Simulation summary

trigonal RbKLiRhH<sub>6</sub> (space group P3m1, no. 156) by PET-OMAD-S (machine-learned potential) -> elastic constant C44 4.22 GPa, Poisson's ratio (Hill average) 0.263, longitudinal speed of sound in a polycrystal 3.229 km/s, transverse speed of sound in a polycrystal 1.832 km/s, elastic Debye temperature 249.9 K
rhombohedral HgCdSTe (space group R3m, no. 160) by PET-OMAD-S (machine-learned potential) -> elastic constant C44 9.24 GPa, Poisson's ratio (Hill average) 0.376, longitudinal speed of sound in a polycrystal 3.066 km/s, transverse speed of sound in a polycrystal 1.367 km/s, elastic Debye temperature 148.4 K
Sr2K2NiO2Se2 (space group I4/mmm) by PET-OMat-S (machine-learned potential) -> elastic constant C44 21.08 GPa, Poisson's ratio (Hill average) 0.275
rhombohedral Na<sub>3</sub>Ag<sub>3</sub>Sb<sub>2</sub> (space group R-3m, no. 166) by PBEsol -> elastic constant C44 11.72 GPa, Poisson's ratio (Hill average) 0.297, longitudinal speed of sound in a polycrystal 3.029 km/s, transverse speed of sound in a polycrystal 1.627 km/s, elastic Debye temperature 185.1 K
hexagonal Sc<sub>3</sub>AlB<sub>8</sub> (space group P6/mmm, no. 191) by PET-OMAD-S (machine-learned potential) -> elastic constant C44 133.5 GPa, highest zone-centre vibration of the computed cell 848.5 cm⁻¹, energy of mixing from ScB2 and AlB2 in the P6/mmm structure -28.45 meV/atom, Poisson's ratio (Hill average) 0.135, longitudinal speed of sound in a polycrystal 10.53 km/s, transverse speed of sound in a polycrystal 6.839 km/s
rhombohedral In<sub>3</sub>Ga<sub>2</sub>AsSb<sub>4</sub> (space group R3m, no. 160) by PET-MAD-S 1.6 (machine-learned potential) -> elastic constant C44 21.54 GPa, Poisson's ratio (Hill average) 0.276, Vickers hardness (empirical estimate) 3.691 GPa, longitudinal speed of sound in a polycrystal 3.769 km/s, transverse speed of sound in a polycrystal 2.096 km/s, elastic Debye temperature 220.7 K
Ti4AlC2Se (space group P-6m2) by SevenNet-l3i5 (machine-learned potential) -> elastic constant C44 72.17 GPa, Poisson's ratio (Hill average) 0.270, longitudinal speed of sound in a polycrystal 6.982 km/s, transverse speed of sound in a polycrystal 3.922 km/s, elastic Debye temperature 540.5 K
trigonal Hg<sub>6</sub>S<sub>5</sub>Se (space group P3m1, no. 156) by PET-MAD-S 1.6 (machine-learned potential) -> elastic constant C44 10.35 GPa, Poisson's ratio (Hill average) 0.390, longitudinal speed of sound in a polycrystal 3.038 km/s, transverse speed of sound in a polycrystal 1.292 km/s, elastic Debye temperature 145.4 K
tetragonal AgIn<sub>2</sub>SbTe<sub>2</sub> (space group I-4m2, no. 119) by rVV10 -> elastic constant C44 17.68 GPa, Poisson's ratio (Hill average) 0.345, longitudinal speed of sound in a polycrystal 3.165 km/s, transverse speed of sound in a polycrystal 1.540 km/s, elastic Debye temperature 156.2 K
tetragonal ZrSn<sub>2</sub>Ga (space group I4/mmm, no. 139) by PBEsol -> elastic constant C44 18.08 GPa
tetragonal LiCaBN<sub>2</sub> (space group I-4m2, no. 119) by PET-MAD-S 1.6 (machine-learned potential) -> elastic constant C44 3.90 GPa, Poisson's ratio (Hill average) 0.412, longitudinal speed of sound in a polycrystal 6.703 km/s, transverse speed of sound in a polycrystal 2.588 km/s, elastic Debye temperature 345.3 K
tetragonal TaNb<sub>2</sub>P<sub>3</sub> (space group I4<sub>1</sub>md, no. 109) by PBEsol -> elastic constant C44 112.3 GPa, Poisson's ratio (Hill average) 0.265, longitudinal speed of sound in a polycrystal 6.652 km/s, transverse speed of sound in a polycrystal 3.764 km/s, elastic Debye temperature 499.5 K
YZnP (space group P-6m2) by SevenNet-0 (machine-learned potential) -> elastic constant C44 16.50 GPa, Poisson's ratio (Hill average) 0.424, longitudinal speed of sound in a polycrystal 4.059 km/s, transverse speed of sound in a polycrystal 1.472 km/s, elastic Debye temperature 186.9 K
trigonal BaCaCu<sub>2</sub>Zn<sub>2</sub> (space group P-3m1, no. 164) by PET-MAD-S 1.6 (machine-learned potential) -> elastic constant C44 17.54 GPa, Poisson's ratio (Hill average) 0.364, longitudinal speed of sound in a polycrystal 3.492 km/s, transverse speed of sound in a polycrystal 1.617 km/s, elastic Debye temperature 190.1 K
tetragonal PbGe<sub>2</sub>Si<sub>5</sub> (space group I-42m, no. 121) by PBEsol -> elastic constant C44 60.65 GPa, Poisson's ratio (Hill average) 0.228, longitudinal speed of sound in a polycrystal 5.561 km/s, transverse speed of sound in a polycrystal 3.303 km/s, elastic Debye temperature 384.9 K
KAgTiF6 (space group P312) by SevenNet-0+D3(BJ) (machine-learned potential) -> elastic constant C44 9.54 GPa, Poisson's ratio (Hill average) 0.360, longitudinal speed of sound in a polycrystal 3.163 km/s, transverse speed of sound in a polycrystal 1.480 km/s, elastic Debye temperature 192.3 K
trigonal LaInGe (space group P3m1, no. 156) by PET-OMAD-S (machine-learned potential) -> elastic constant C44 37.63 GPa, Poisson's ratio (Hill average) 0.339, longitudinal speed of sound in a polycrystal 3.267 km/s, transverse speed of sound in a polycrystal 1.612 km/s, elastic Debye temperature 180.7 K
tetragonal AgCu<sub>2</sub>PSe<sub>4</sub> (space group I-42m, no. 121) by PBEsol -> elastic constant C44 24.74 GPa, Poisson's ratio (Hill average) 0.366, longitudinal speed of sound in a polycrystal 4.144 km/s, transverse speed of sound in a polycrystal 1.904 km/s, elastic Debye temperature 230.8 K
rhombohedral Cd<sub>2</sub>Zn<sub>3</sub>S<sub>2</sub>Se<sub>3</sub> (space group R3m, no. 160) by PET-OMAD-S (machine-learned potential) -> elastic constant C44 20.00 GPa, Poisson's ratio (Hill average) 0.333, longitudinal speed of sound in a polycrystal 4.207 km/s, transverse speed of sound in a polycrystal 2.106 km/s, elastic Debye temperature 246.3 K
TiV3 (space group P4/nmm) by PET-MAD-S 1.6 (machine-learned potential) -> elastic constant C44 17.99 GPa, Poisson's ratio (Hill average) 0.404, longitudinal speed of sound in a polycrystal 4.999 km/s, transverse speed of sound in a polycrystal 2.010 km/s, elastic Debye temperature 278.4 K
hexagonal BaCuAs (space group P-6m2, no. 187) by PET-OMAD-S (machine-learned potential) -> elastic constant C44 25.64 GPa, Poisson's ratio (Hill average) 0.262, longitudinal speed of sound in a polycrystal 3.911 km/s, transverse speed of sound in a polycrystal 2.222 km/s, elastic Debye temperature 253.8 K
hexagonal WTaTiC<sub>3</sub> (space group P-6, no. 174) by PET-OMat-S (machine-learned potential) -> elastic constant C44 97.85 GPa, Poisson's ratio (Hill average) 0.285, longitudinal speed of sound in a polycrystal 6.379 km/s, transverse speed of sound in a polycrystal 3.497 km/s, elastic Debye temperature 523.0 K
trigonal TiAs<sub>2</sub>O<sub>6</sub>Br<sub>2</sub> (space group P-3, no. 147) by rVV10 -> elastic constant C44 31.17 GPa, Poisson's ratio (Hill average) 0.251
MgHg2ZnTe4 (space group P3m1) by PET-OMat-S+D3(BJ) (machine-learned potential) -> elastic constant C44 11.09 GPa, Poisson's ratio (Hill average) 0.357, longitudinal speed of sound in a polycrystal 3.003 km/s, transverse speed of sound in a polycrystal 1.414 km/s, elastic Debye temperature 147.9 K